Calculated properties

We ran DD-PBE0 on HSE06 geometries on Mn on Si's site in 3C-SiC (F-43m) (3C polytype, charge -2, spin 5/2, about Td symmetry, nucleus: C with 4 Si at 1.87 to 1.90 Å, 4.78 Å from the atom with the most spin, mean of 12 alike) and found that its ¹³C Fermi contact term a is 3.05 MHz, its anisotropic ¹³C HFC A_aniso (A∥ = A_iso + 2A_aniso) is 0.28 MHz and its spin density integrated over the atom's Voronoi cell is 0.009 electrons.

When B_C-Be_C in cubic diamond (C) (charge 0, spin 1/2, about Cs symmetry, nucleus: C with 4 C at 1.50 to 1.55 Å, 1.5 Å from the atom with the most spin, mean of 2 alike) is calculated with r2SCAN on HSE06 geometries (remark: probably depends on the cell's size; in a test radical the isotropic part was over 25% off the all-electron value), the ¹³C Fermi contact term a is -5.12 MHz and the anisotropic ¹³C HFC A_aniso (A∥ = A_iso + 2A_aniso) is 2.56 MHz.

We ran PBEsol on HSE06 geometries on C_O-Y_Zr in ordered Hf0.5Zr0.5O2 (Pc) (polar orthorhombic phase, Hf and Zr in alternate (001) planes, charge +2, spin 1/2, on the O site with 2 Hf and 2 Zr at a mean 2.19 Å, about C1 symmetry, nucleus: C with 2 O at 1.38 to 1.39 Å, 1 Hf at 2.26 Å and 2 Zr at 2.34 to 2.75 Å, part of the defect and with the most spin) and found that its ¹³C Fermi contact term a is 51.8 MHz, its anisotropic ¹³C HFC A_aniso (A∥ = A_iso + 2A_aniso) is 55.2 MHz and its spin density integrated over the atom's Voronoi cell is 0.506 electrons.

When C_O-Zr_Al in α-Al2O3 (charge 0, spin 1/2, about C1 symmetry, nucleus: C with 3 Al at 1.92 to 2.01 Å and 1 Zr at 2.04 Å, part of the defect and with the most spin) is calculated with DD-PBE0 on HSE06 geometries, the ¹³C Fermi contact term a is 54.1 MHz, the anisotropic ¹³C HFC A_aniso (A∥ = A_iso + 2A_aniso) is 65.2 MHz and the spin density integrated over the atom's Voronoi cell is 0.743 electrons.

We ran r2SCAN on HSE06 geometries on C_O-S_O in low quartz (SiO2) (charge +1, spin 1/2, about C1 symmetry, nucleus: C with 1 S at 1.76 Å and 2 Si at 1.86 Å, part of the defect and with the most spin) (remark: in a test radical the isotropic part was over 25% off the all-electron value) and found that its ¹³C Fermi contact term a is 137 MHz and its anisotropic ¹³C HFC A_aniso (A∥ = A_iso + 2A_aniso) is 69.5 MHz.